Computed values

According to r2SCAN, La5Co2Pt in I4/mcm has a mean Bader basin volume (La) of 25.2 Å³, a mean Bader basin volume (Co) of 21.4 Å³ and a mean Bader basin volume (Pt) of 34.6 Å³.
According to r2SCAN, Y2TiAlN in P4/mmm has a mean Bader basin volume (Y) of 16.3 Å³, a mean Bader basin volume (Ti) of 15.9 Å³, a mean Bader basin volume (Al) of 33.9 Å³ and a mean Bader basin volume (N) of 14.5 Å³.
At the r2SCAN level, K2Mg(SeO4)2·6H2O in P21/c shows a mean Bader basin volume (K) of 21.2 Å³, a mean Bader basin volume (Mg) of 4.6 Å³, a mean Bader basin volume (H) of 1.7 Å³, a mean Bader basin volume (Se) of 8.7 Å³ and a mean Bader basin volume (O) of 18.2 Å³.
According to r2SCAN, MnRh2Cu in P4/mmm has a mean Bader basin volume (Mn) of 10.1 Å³, a mean Bader basin volume (Rh) of 15.8 Å³ and a mean Bader basin volume (Cu) of 11.0 Å³.
According to r2SCAN, Tl6SeO12 in R-3 has a mean Bader basin volume (Tl) of 15.7 Å³, a mean Bader basin volume (Se) of 6.7 Å³ and a mean Bader basin volume (O) of 12.6 Å³.
At the r2SCAN+U level, LaEuCuO4 in I4mm shows a mean Bader basin volume (La) of 17.7 Å³, a mean Bader basin volume (Eu) of 14.7 Å³, a mean Bader basin volume (Cu) of 12.0 Å³ and a mean Bader basin volume (O) of 12.8 Å³.
At the r2SCAN level, SnTaSe2 in C2 shows a mean Bader basin volume (Sn) of 30.4 Å³, a mean Bader basin volume (Ta) of 13.9 Å³ and a mean Bader basin volume (Se) of 25.8 Å³.
At the r2SCAN level, Ba6Ti2Nb10Si8O51 in P1 shows a mean Bader basin volume (Ba) of 23.3 Å³, a mean Bader basin volume (Ti) of 8.0 Å³, a mean Bader basin volume (Nb) of 9.0 Å³, a mean Bader basin volume (Si) of 2.8 Å³ and a mean Bader basin volume (O) of 15.7 Å³.
According to r2SCAN+rVV10, PbN2S2 in P2_12_12_1 has a mean Bader basin volume (Pb) of 25.0 Å³, a mean Bader basin volume (N) of 15.1 Å³ and a mean Bader basin volume (S) of 21.5 Å³.
According to r2SCAN, ScTaRu2 in P4/mmm has a mean Bader basin volume (Sc) of 9.9 Å³, a mean Bader basin volume (Ta) of 13.2 Å³ and a mean Bader basin volume (Ru) of 20.5 Å³.
According to r2SCAN+rVV10, Cu2MgGeTe4 in I-42m has a mean Bader basin volume (Cu) of 17.0 Å³, a mean Bader basin volume (Mg) of 7.8 Å³, a mean Bader basin volume (Ge) of 21.1 Å³ and a mean Bader basin volume (Te) of 40.3 Å³.
According to r2SCAN+rVV10, K2PoCl6 in P21/c has a mean Bader basin volume (K) of 21.3 Å³, a mean Bader basin volume (Po) of 18.3 Å³ and a mean Bader basin volume (Cl) of 33.7 Å³.
At the r2SCAN+rVV10 level, Y4PtTe2S in P2/m shows a mean Bader basin volume (Y) of 16.1 Å³, a mean Bader basin volume (Pt) of 36.0 Å³, a mean Bader basin volume (Te) of 39.8 Å³ and a mean Bader basin volume (S) of 29.1 Å³.
At the r2SCAN level, Pd8AuIn2 in C2/m shows a mean Bader basin volume (Pd) of 16.1 Å³, a mean Bader basin volume (Au) of 17.8 Å³ and a mean Bader basin volume (In) of 14.6 Å³.
According to r2SCAN, CaGa8 in I4/mmm has a mean Bader basin volume (Ca) of 13.9 Å³ and a mean Bader basin volume (Ga) of 19.8 Å³.
According to r2SCAN, V3FeRh4 in Pmc2_1 has a mean Bader basin volume (V) of 9.5 Å³, a mean Bader basin volume (Fe) of 10.6 Å³ and a mean Bader basin volume (Rh) of 17.0 Å³.
At the r2SCAN+rVV10 level, Ba12Pd5Pt in C2/m shows a mean Bader basin volume (Ba) of 45.7 Å³, a mean Bader basin volume (Pd) of 42.9 Å³ and a mean Bader basin volume (Pt) of 43.5 Å³.
According to r2SCAN+rVV10, Ag2HgGeTe3S in Cm has a mean Bader basin volume (Ag) of 23.7 Å³, a mean Bader basin volume (Hg) of 29.0 Å³, a mean Bader basin volume (Ge) of 18.7 Å³, a mean Bader basin volume (Te) of 36.4 Å³ and a mean Bader basin volume (S) of 27.4 Å³.
At the r2SCAN+rVV10 level, La4GaNTe in Cmcm shows a mean Bader basin volume (La) of 25.3 Å³, a mean Bader basin volume (Ga) of 40.2 Å³, a mean Bader basin volume (N) of 14.4 Å³ and a mean Bader basin volume (Te) of 42.1 Å³.
According to r2SCAN, Mg2CoGe in P6_3/mmc has a mean Bader basin volume (Mg) of 6.7 Å³, a mean Bader basin volume (Co) of 26.6 Å³ and a mean Bader basin volume (Ge) of 24.7 Å³.
According to r2SCAN+rVV10, Sn2(BF4)F3 in Pnma has a mean Bader basin volume (Sn) of 23.4 Å³, a mean Bader basin volume (B) of 1.0 Å³ and a mean Bader basin volume (F) of 14.9 Å³.
At the r2SCAN level, CaGa2Ge in Pnma shows a mean Bader basin volume (Ca) of 14.9 Å³, a mean Bader basin volume (Ga) of 22.7 Å³ and a mean Bader basin volume (Ge) of 24.6 Å³.
According to r2SCAN+U+rVV10, Rb2VCl4 in I4/mmm has a mean Bader basin volume (Rb) of 27.8 Å³, a mean Bader basin volume (V) of 11.1 Å³ and a mean Bader basin volume (Cl) of 31.3 Å³.
At the r2SCAN+rVV10 level, C9H13ClN2O2 in P-1 shows a mean Bader basin volume (C) of 10.1 Å³, a mean Bader basin volume (H) of 4.3 Å³, a mean Bader basin volume (O) of 19.1 Å³, a mean Bader basin volume (N) of 14.7 Å³ and a mean Bader basin volume (Cl) of 34.7 Å³.
At the r2SCAN level, La4Ir2Au in Pnma shows a mean Bader basin volume (La) of 24.7 Å³, a mean Bader basin volume (Ir) of 33.9 Å³ and a mean Bader basin volume (Au) of 37.5 Å³.
According to r2SCAN, Nb2WGa2 in P4/mbm has a mean Bader basin volume (Nb) of 14.8 Å³, a mean Bader basin volume (W) of 20.0 Å³ and a mean Bader basin volume (Ga) of 15.4 Å³.
At the r2SCAN level, Ba6Fe8S15 in I4/m shows a mean Bader basin volume (Ba) of 26.4 Å³, a mean Bader basin volume (Fe) of 12.2 Å³ and a mean Bader basin volume (S) of 28.1 Å³.
According to r2SCAN, KBa2Nb3O10 in P4/mmm has a mean Bader basin volume (K) of 23.8 Å³, a mean Bader basin volume (Ba) of 20.9 Å³, a mean Bader basin volume (Nb) of 9.5 Å³ and a mean Bader basin volume (O) of 15.0 Å³.
According to r2SCAN, Y6CTe3S2 in C2/m has a mean Bader basin volume (Y) of 16.1 Å³, a mean Bader basin volume (C) of 23.1 Å³, a mean Bader basin volume (Te) of 38.4 Å³ and a mean Bader basin volume (S) of 27.9 Å³.
According to r2SCAN+rVV10, Tl2Cu2TiTe4 in C222 has a mean Bader basin volume (Tl) of 30.9 Å³, a mean Bader basin volume (Cu) of 16.1 Å³, a mean Bader basin volume (Ti) of 11.6 Å³ and a mean Bader basin volume (Te) of 36.9 Å³.
At the r2SCAN level, Na4Np3TiS8 in R-3m shows a mean Bader basin volume (Na) of 9.4 Å³, a mean Bader basin volume (Np) of 20.5 Å³, a mean Bader basin volume (Ti) of 11.2 Å³ and a mean Bader basin volume (S) of 31.6 Å³.
At the r2SCAN+rVV10 level, RbTlPdBr4 in Pmmm shows a mean Bader basin volume (Rb) of 27.3 Å³, a mean Bader basin volume (Tl) of 31.1 Å³, a mean Bader basin volume (Pd) of 23.4 Å³ and a mean Bader basin volume (Br) of 36.0 Å³.